Calculated properties

According to HSE06 ΔSCF on r²SCAN+rVV10 geometries, a C atom (in C12H15Hf; bonded to 3 C and Hf; one of 2 alike) of the adsorbed product of the step O-Hf(MeCp)2(OMe)* → O-HfH(MeCp)2* + H2C=O (earlier: Hf(MeCp)2Me(OMe) binds at O-H and loses Me as CH4) on α-cristobalite SiO$_2$ (101) with silanol number α$_{OH}$ = 4.9 nm⁻² (single silanols) (coverage 0.61 per nm²) (remark: its lab check passed, but had no case like this; the product may have lower forms) has a core-level C 1s binding energy (from the vacuum level of the adsorbate-free surface, calibrated to one measured line) of 290.64 eV.